Calculated properties

- Zn2InSbO6 (space group R3): DFT-r2SCAN max. longitudinal piezo coefficient e 0.90 C/m², largest longitudinal piezoelectric charge coefficient 4.5 pC/N, largest shear piezoelectric modulus d 7.5 pC/N, hydrostatic charge coefficient dh (absolute value) 4.0 pC/N, max. longitudinal piezo voltage constant g 34.7 mV m/N, largest electromechanical coupling k_t² 2.1 %
- BaMo2O5(SeO3)2 (space group No. 36): DFT-r2SCAN frequency of the strongest IR mode 567 cm-1, IR intensity of the most intense mode 2395 km/mol, total IR intensity 14496 km/mol, ωLO,max 986 cm-1
- BiFe2InO6 (space group No. 146), T/K = 600: r²SCAN+U lattice thermal conductivity κL of an individual 100 nm crystallite along the a axis 2.0 W/(m K), κL along b in a single 100 nm grain 2.0 W/(m K), c-axis κph within one 100 nm crystallite 1.7 W/(m K)
- BaAl4O7 (space group No. 31): DFT-r2SCAN mean Ba on-site force constant 60 N/m, mean Al on-site force constant 474 N/m, mean O on-site force constant 293 N/m
- SrCaMgSbP (space group No. 36): HSE06 + SOC undoped thermopower at 900 K with ∇T along a -265 uV/K, thermopower S (undoped, b direction, 900 K) -417 uV/K, thermoelectric power of the undoped crystal parallel to the c axis at 900 K -200 uV/K
- La6FeSn2S14 (space group No. 143): r²SCAN and HSE06 largest thickness-shear coupling k² 17.6 %, maximum effective transverse piezoelectric coefficient e31,f 1.50 C/m², maximum piezoelectric energy-harvesting figure of merit (FOM) 9.6 GPa
- K2O2 (space group No. 64), n-type carriers: r²SCAN + SOC thermoelectric power at 600 K and a carrier density of 1e+18 cm⁻³ -665 uV/K, thermoelectric power at 600 K and a carrier density of 1e+19 cm⁻³ -467 uV/K, thermoelectric power at 600 K and a carrier density of 1e+20 cm⁻³ -273 uV/K, thermoelectric power at 600 K and a carrier density of 1e+21 cm⁻³ -105 uV/K
- hexagonal elpasolite Cs2NaAlF6 (space group R-3m), at 300 K: DFT-r2SCAN median mean free path (MFP) of heat-conducting phonons 24 nm, median vg of heat-carrying phonons 2.0 km s⁻¹, median τph (heat carriers) 11 ps
- Gd2WO6 (space group P2/c), at 300 K: DFT-r2SCAN lattice thermal conductivity κL in the a direction 3.7 W/(m K), κL,b 5.1 W/(m K), c-axis phonon thermal conductivity kph 3.9 W/(m K)
- FeSeS (space group No. 14), T/K = 600: DFT-r2SCAN phonon frequency below which 50% of the heat is carried for a grain size of 100 nm 123 cm-1, phonon frequency below which 90% of the heat is carried for a grain size of 100 nm 236 cm-1
- Nd4O4Se3 (space group Amm2), at 300 K: DFT-r2SCAN lattice thermal conductivity κL 5.0 W/(m K), lattice contribution to thermal conductivity in the isotopically pure limit 5.1 W/(m K), lattice thermal conductivity of a polycrystal with 100 nm grains 3.6 W/(m K), thermal diffusivity α (lattice only) 2.8 mm²/s, isochoric heat capacity per unit volume 1.82 MJ/(m³ K), heat-capacity-weighted anharmonic linewidth-to-frequency ratio in percent 1.4
- Ba4PtGa3 (space group No. 25): DFT-r2SCAN temperature coefficient of resistance (TCR) at 300 K 0.34 % per K, 77 K resistivity 50 micro-ohm cm, 300 K resistivity of a 8 nm line along the most conductive of the three axes 140 micro-ohm cm, current-weighted MFP at 300 K 1.3 nm, Drude momentum relaxation time at 300 K 3.8 fs, Wiedemann–Franz estimate of κe at T = 300 K 3.4 W/(m K)
- BaMg2Al2N4 (space group No. 8): DFT-r2SCAN vibrational contribution to the free energy at 50 K 75 meV atom⁻¹, vibrational contribution to the free energy at 100 K 74 meV atom⁻¹, vibrational contribution to the free energy at 200 K 67 meV atom⁻¹, vibrational contribution to the free energy at 298 K 53 meV atom⁻¹, vibrational contribution to the free energy at 600 K -22 meV atom⁻¹, vibrational contribution to the free energy at 1000 K -176 meV atom⁻¹
- Ni(VO)2(PO4)2 (space group No. 14): r²SCAN+U and HSE06 εs 8.7
- Ba3AlP3 (space group No. 64), T/K = 600: r²SCAN+rVV10 lattice thermal conductivity κL of an individual 100 nm crystallite along the a axis 0.70 W/(m K), κL along b in a single 100 nm grain 0.68 W/(m K), c-axis κph within one 100 nm crystallite 0.69 W/(m K)
- CuAu-I-type GaSb0.5As0.5: DFT-r2SCAN lattice dilation term of the bandgap temperature coefficient at 300 K -0.12 meV/K, lattice expansion contribution to the zero-point renormalization of the band gap -20 meV, ΔEg(300 K) from thermal expansion (incl. zero-point) -42 meV
- BiB2O4F (space group P32): DFT-r2SCAN largest component of the Pockels tensor 3.63 pm/V, largest product of the cubed refractive index and the Pockels coefficient 25.0 pm/V, maximum n³r/ε with ε along the applied field 1.79 pm/V
- AgMgNiF6 (space group C2/c), at 300 K: r²SCAN+U third-order force as a percentage of the second-order force for classical thermal displacements 22, percentage contribution of four-phonon processes to the scattering of heat-carrying phonons 7, percentage of lattice thermal conductivity from wave-like tunnelling 11
- Ag3SbTe4 (space group No. 31): r²SCAN+rVV10 (remark: without LO-TO splitting) top zone-centre optical mode 185 cm-1
- CaAuAs (space group No. 194): DFT-r2SCAN pressure derivative of the highest mode frequency 5.7 cm-1/GPa, −d ln ω_max/d ln V 1.55, minimum phonon Gruneisen parameter with a low-frequency cutoff of 50 cm-1 0.8, K 62 GPa
- Sc2Ti2O7 (space group No. 12), mobile holes (h⁺): HSE06 + SOC (S²σ/τ)_max at T = 300 K 25 ×10¹⁰ W/(m K² s), (S²σ/τ)_max at T = 600 K 39 ×10¹⁰ W/(m K² s), (S²σ/τ)_max at T = 900 K 43 ×10¹⁰ W/(m K² s)
- BaIn2 (space group No. 74): DFT-r2SCAN Drude plasma frequency 2.2 eV, RMS Fermi speed 0.55 ×10⁶ m/s, ħω_ln 9.5 meV, Allen–Dynes root-mean-square phonon frequency ω2 11 meV, product λ⟨ω²⟩ of electron-phonon coupling strength and mean-square phonon energy 22 meV², λ-weighted median phonon energy 9.6 meV
- ordered BaHf0.5Zr0.5N2 (space group No. 99), T/K = 300: DFT-r2SCAN third-order force as a percentage of the second-order force for classical thermal displacements 14, percentage contribution of four-phonon processes to the scattering of heat-carrying phonons 11, percentage of lattice thermal conductivity from wave-like tunnelling 3
- orthorhombic FeGaO3: r²SCAN+U and HSE06 (remark: signs depend on the cell's orientation) piezoelectric strain coefficient d15 -6.2 pC/N, piezoelectric strain coefficient d24 -1.2 pC/N, piezoelectric strain coefficient d31 0.1 pC/N, piezoelectric strain coefficient d32 3.3 pC/N, piezoelectric strain coefficient d33 -3.9 pC/N
- In2Cr2F7 (space group No. 65): r²SCAN+U+rVV10 V/N 13.7 Å³ per atom
- Sr2ZnAsP (space group No. 36): r²SCAN+rVV10 and r²SCAN elastic modulus c44 25.0 GPa, elastic modulus c55 41.7 GPa, elastic modulus c66 40.9 GPa
- Cs2AuH5 (space group No. 107): DFT-r2SCAN square root of the c-axis mean-square displacement (MSD) of Cs at 298 K 0.188 Å, u_rms,⊥c(Cs, 298 K) 0.188 Å, square root of the c-axis mean-square displacement (MSD) of Au at 298 K 0.164 Å, u_rms,⊥c(Au, 298 K) 0.169 Å, square root of the c-axis mean-square displacement (MSD) of H at 298 K 0.247 Å, u_rms,⊥c(H, 298 K) 0.229 Å
- Ca2MoO5 (space group No. 5), n-type carriers: r²SCAN + SOC (remark: The electrons are so heavy that they may hop rather than move in bands, which the calculation assumes) thermoelectric power at 300 K and a carrier density of 1e+18 cm⁻³ -759 uV/K, thermoelectric power at 300 K and a carrier density of 1e+19 cm⁻³ -561 uV/K, thermoelectric power at 300 K and a carrier density of 1e+20 cm⁻³ -366 uV/K, thermoelectric power at 300 K and a carrier density of 1e+21 cm⁻³ -190 uV/K
- Ba6N3HCl2 (space group No. 164): r²SCAN+rVV10 highest phonon frequency ω_max 801 cm-1, zone-center wavenumber νLO of the highest longitudinal mode 801 cm-1, DOS-weighted average phonon frequency ωav 173 cm-1, Debye temperature from the mean lattice vibrational frequency 332 K, widest phononic band gap 64 cm-1, zero-point energy 32.2 meV atom⁻¹
- wurtzite BeO (space group P63mc), electrons: PBEsol on HSE06 bands a-axis conductivity mass at 300 K 0.62 m_e, inertial (conductivity) effective mass parallel to c at 300 K 0.54 m_e
- Ca4SbPO (space group No. 107), n-type carriers: HSE06 + SOC maximum S²σ/τ at 600 K for abs(S) ≥ 100 μV/K 7.4 ×10¹⁰ W/(m K² s), maximum S²σ/τ at 900 K for abs(S) ≥ 100 μV/K 15 ×10¹⁰ W/(m K² s)
- sperrylite (PtAs2): HSE06 + SOC intrinsic σ/τ at 600 K 0.023 ×10¹⁸ per Ω m s, intrinsic σ/τ at 900 K 0.34 ×10¹⁸ per Ω m s